DFT results

Q: What does r2SCAN give for monoclinic Cd$_2$Si$_2$P$_3$As (space group C2)?
A: The formation energy is -0.26 eV atom⁻¹.

Q: What does rev-vdW-DF2 give for a sheet of Sb3Se4 (space group C2/m) (2 layers)?
A: The work function Φ is 4.76 eV.